Cu3AgZn2Si2S8 (C2, monoclinic)
functional: PET-MAD-S 1.6+D3(BJ) (machine-learned potential)
Hill shear modulus: 27.08 GPa
modulus of elasticity (Hill average): 72.98 GPa
highest Gamma-point phonon wavenumber of the calculated cell: 500.1 cm⁻¹
mixing energy relative to Cu2ZnSiS4 and Ag2ZnSiS4 in the I-4 structure: 17.91 meV/atom
Poisson's ratio (Hill): 0.348
isotropic aggregate VP: 5.249 km s⁻¹

Ni5GaBi (P4/mmm), neutral Bi-on-Ni antisite (12-fold site), 28-atom cell
functional: r2SCAN meta-GGA
average outward movement of the atoms coordinating the defect site: 0.114 angstrom
largest displacement magnitude among host-lattice atoms: 0.193 angstrom

Sn2Ge2S3Se5 (Pm, monoclinic), 2D slab, 1 layer
functional: r2SCAN+D3(BJ)
remark: doubtful
electron affinity χ: 5.68 eV

CaAu2Al (Pnma, orthorhombic), In_Al defect, 1 in 8
functional: HISS
mean density of states in a window of roughly ±0.4 eV centred on EF: 0.260 states/eV per atom

La3Ni3Ge2, thin (001)-oriented layer, about 8 Å thick (on the ordered crystal's own axes)
functional: HSE06 hybrid DFT
work function Φ: 3.41 eV

In2Al5As7 (R3m)
functional: mBEEF
theoretical largest energy gap near the Fermi level: 1.452 eV
theoretical energy separation between the highest filled and lowest empty states: 1.452 eV

discandium carbide (11-20) (P-3m1, trigonal), 11.5 Å film
functional: r2SCAN meta-GGA
average nearest-neighbor distance: 2.195 angstrom
geometric slab thickness excluding atomic radii: 9.834 angstrom
shortest nearest-neighbor distance: 2.115 angstrom

Ag2SnS2Te (Cmc21), (100) surface, 12.3 Å film
functional: HSE06 hybrid DFT
average nearest-neighbor distance: 2.473 angstrom
geometric slab thickness excluding atomic radii: 10.35 angstrom
shortest nearest-neighbor distance: 2.372 angstrom

Rb2MgCdF6 (P4/mmm, tetragonal), Bi_Cd defect, 1 in 4
functional: r2SCAN+D3(BJ)-ATM
theoretical largest energy gap near the Fermi level: 5.249 eV
theoretical energy separation between the highest filled and lowest empty states: 0.000 eV

Ba4Mg4Si3Ge (Pm)
functional: HSE06 hybrid DFT
theoretical band-gap energy: 0.39 eV

TiV3C2P2 (P3m1, trigonal), Se_P defect (next to 3 Ti and 3 V), 1 in 8
functional: HSE06 hybrid DFT
ΔE_sub: 0.59 eV

ordered Mg0.25Cd0.75Te (P-43m, cubic), Bi_Te defect, 1 in 16
functional: r2SCAN meta-GGA
ΔE_sub: 2.35 eV